DFT results

rocksalt NpSb
functional: PBEsol
net magnetic moment: 1.96 μB/atom

PdTe (11-20) (R3m), film thickness 16.6 Å
functional: PBEsol
density of states within about 0.2 eV of the Fermi level: 0.377 states/eV per atom

Ca2Cu4Zn3Al (P-4m2), Pb-for-Al substitution, 1-in-4 replacement
functional: BEEF-vdW
density of states within about 0.4 eV of the Fermi level: 0.455 states/eV per atom

Ta3W2Mo3 (R-3m), Sc substituting for Ta, 1 in 12
functional: vdW-DF
remark: doubtful: it includes the strain energy of another functional's geometry
substitution energy: 1.05 eV

PbSe2 (I4/mcm), W-for-Pb substitution, 1-in-8 replacement
functional: LDA
remark: doubtful: it includes the strain energy of another functional's geometry
substitution energy: 2.44 eV

H2FePO5 (C2/c)
functional: B3LYP
remark: not the ground state
calculated widest gap near the Fermi level: 3.037 eV
calculated gap between filled and empty levels: 3.037 eV
largest spin moment on one atom: 4.114 μB

YTlSSe (P63mc)
functional: r2SCAN+SOC
hole mass (harmonic mean over directions): 0.335 m_e

Y8C3NS4 (R-3m), Cl substituting for S (site 2 of 2), 1 in 8
functional: HISS
density of states within about 0.4 eV of the Fermi level: 0.157 states/eV per atom

Cs2Ca2H2Cl3F (Fmmm)
functional: HISS
calculated band gap: 5.15 eV

Ti5GaSi2 (I4/mcm), neutral Ti vacancy defect (14-fold site), 32-atom cell, chemical potentials of the pure elements
functional: LDA
remark: doubtful: it includes the strain energy of another functional's geometry
formation energy: 3.35 eV

Be2HgZnTe4 (11-20) (P3m1), film thickness 6.3 Å
functional: HSE06
surface energy: 0.17 J/m2

Co7Pt3 (C2/m)
functional: r²SCAN
density of states within about 0.2 eV of the Fermi level: 0.753 states/eV per atom
spin polarisation near the Fermi level: -67.41 %
shear modulus (Hill average): 95.03 GPa
Young's modulus (Hill average): 247.9 GPa
largest spin moment on one atom: 2.131 μB
Poisson's ratio (Hill average): 0.304